Calculated properties

| Formula | Case | Theory | Remark | Static permittivity perpendicular to c (at fixed strain) | Static permittivity along c (at fixed strain) |
|---|---|---|---|---|---|
| wurtzite GaN with 16.7% Ca and 16.7% Zr on the cation sublattice | (0001) film, 0% epitaxial strain, one Ga₃₂Ca₈Zr₈N₄₈ SQS supercell | r2SCAN+rVV10 | not checked against measurements | 11.59 | 14.35 |
| wurtzite-type GaN with neodymium substituted on 33.3% of the cation sites | unstressed, disorder represented by a single Ga₃₂Nd₁₆N₄₈ quasirandom cell | HSE06 | not checked against measurements | 12.83 | 16.32 |